Within optB88-vdW on rev-vdW-DF2 geometries, an ordered monolayer of the phosphonic acid C11H23O3P (R-PO(OH)2 → RPO3H* + ½ H2, R = undec-10-enyl) on unmodified copper (111) (3.64 molecules per nm², 1 per cell) (remark: not checked against measurements) is found to have an average reaction energy per adsorbate (uncoated surface and gas as reference, negative = favourable) of -2.58 eV.

Within r2SCAN+rVV10 on rev-vdW-DF2 geometries, an ordered monolayer of the carboxylic acid C9H18O2 (R-COOH → RCOO* + H*, R = octyl, H* on a surface anion) on adsorbate-free monoclinic HfO2(001) surface (2.53 molecules per nm², 2 per cell) (remark: not checked against measurements; includes a rearrangement of the surface) is found to have an average reaction energy per adsorbate (uncoated surface and gas as reference, negative = favourable) of -3.58 eV.

An ordered monolayer of the alkyne C12H5F17 (R-C≡CH → RCC* + ½ H2, R = 1H,1H,2H,2H-perfluorodecyl) on unmodified tungsten (110) (2.36 molecules per nm², 1 per cell) was studied in rev-vdW-DF2 (remark: not checked against measurements), where its average reaction energy per adsorbate (uncoated surface and gas as reference, negative = favourable) equals -4.45 eV, its area-normalized reaction energy with respect to the uncoated substrate and the vapor (negative values favorable) equals -10.5 eV/nm² and its bare-surface work function Φ0 equals 5.08 eV.

Within optB88-vdW on rev-vdW-DF2 geometries, an ordered monolayer of the phosphonic acid C10H6F17O3P (R-PO(OH)2 → RPO3H* + ½ H2, R = 1H,1H,2H,2H-perfluorodecyl) on uncoated TiN(100) substrate (3.74 molecules per nm², 2 per cell) (remark: not checked against measurements) is found to have an average reaction energy per adsorbate (uncoated surface and gas as reference, negative = favourable) of -4.25 eV.

An ordered monolayer of the thiol C4H10S (R-SH → RS* + H*, R = butyl, H* on a surface anion) on bare rutile TiO2(110) (5.23 molecules per nm², 2 per cell) was studied in rev-vdW-DF2 (remark: not checked against measurements; sensitive to the slab's thickness; not every molecule is bonded to the surface; protons moved, so the layer isn't quite the equation's product), where its average reaction energy per adsorbate (uncoated surface and gas as reference, negative = favourable) equals -0.85 eV and its area-normalized reaction energy with respect to the uncoated substrate and the vapor (negative values favorable) equals -4.5 eV/nm².

Within optB88-vdW on rev-vdW-DF2 geometries, an ordered monolayer of the phosphonic acid C6H7O3P (R-PO(OH)2 → RPO3H* + ½ H2, R = phenyl) on bare Mo(110) (3.58 molecules per nm², 1 per cell) (remark: not checked against measurements) is found to have an average reaction energy per adsorbate (uncoated surface and gas as reference, negative = favourable) of -3.26 eV.